Calculated properties

AuPb₃(110) surface (I4̄2m), 8.5 Å film / EAM (force field) / surface energy: 0.4 J/m²
BaYAgSSe₂ (Cmcm), neutral Y_{Ag}, 36-atom cell, from the pure elements / DFT (PBEsol) / defect formation energy: -0.3 eV
Ti₂NbAl₃ (P3̄m1), W_{Nb}, 1 in 6 / DFT (r2SCAN) / lattice constant a: 4.521 Å / lattice constant c: 5.496 Å / mean distance from the doped site to its 14 nearest neighbours: 2.894 Å / change in volume per atom: -0.595 %
Nb₂SbO₇F (Cmmm) / DFT (r2SCAN) / energy of formation: -2.6 eV per atom
Cr₄SnSe₈ (R3̄m), neutral V_{Se} (site 1 of 2), 26-atom cell / DFT (LDA) / density of states within about 0.4 eV of the Fermi level: 0.379 states/eV per atom / spin polarisation near the Fermi level: 82.57 % / net spin moment of the cell: 22.15 μB / largest spin moment on one atom: 3.267 μB
Fe₂Al(001) surface (I4₁/amd), 5.6 Å film / DFT (r2SCAN) / work function: 4.5 eV
YPt₂Zn (P4/mmm), neutral V_{Pt}, 32-atom cell, from the pure elements / MACE-MPA-0 (machine-learned potential) / defect formation energy: 1.5 eV
Sn₂Si₃C₂Ge₃ (C2), In_{Sn}, 1 in 6 / DFT (r2SCAN) / lattice constant a: 11.33 Å / lattice constant b: 5.276 Å / lattice constant c: 8.210 Å / mean distance from the doped site to its nearest neighbour: 2.267 Å / change in volume per atom: -0.119 %
TiTe (P4/nmm), two-dimensional crystal, 4 layers / rVV10 / cleavage energy: 0.6 J/m²
V3RuTe6 (R-3) / BEEF-vdW (remark: not the ground state) / energy of formation: -0.2 eV per atom
ordered InSe₀.₇₅S₀.₂₅ (Pm), two-dimensional crystal, 2 layers / DFT (LDA) / computed band gap: 0.9 eV
BaYB₁₂ (Fm3̄m), neutral V_{Y}, 56-atom cell, from the pure elements / PET-OMAD-S (machine-learned potential) / defect formation energy: 3.9 eV
CuSnSb (F-43m), Ni substituting for Cu, 1 in 8 / hybrid DFT (HSE06) (remark: doubtful: it includes the strain energy of another functional's geometry) / substitution energy: -0.4 eV
Ca2CoNiN2 (P42/mnm), P substituting for N, 1 in 8 / r²SCAN+rVV10 / density of states within about 0.4 eV of the Fermi level: 0.431 states/eV per atom / spin polarisation near the Fermi level: 6.52 % / net spin moment of the cell: 5.833 μB / largest spin moment on one atom: 1.933 μB
ordered Cd₀.₇₅Hg₀.₂₅Se (Pm), P_{Se} (site 3 of 4), 6.25% P / DFT (r2SCAN) / lattice constant a: 7.080 Å / lattice constant b: 4.333 Å / lattice constant c: 7.503 Å / mean distance from the doped site to its 4 nearest neighbours: 2.483 Å / change in volume per atom: -0.945 %
monoclinic Pb₂CoTeO₆ (C2/m), neutral V_{Pb}, 30-atom cell / hybrid DFT (HSE06) / largest shift of a host atom: 0.436 Å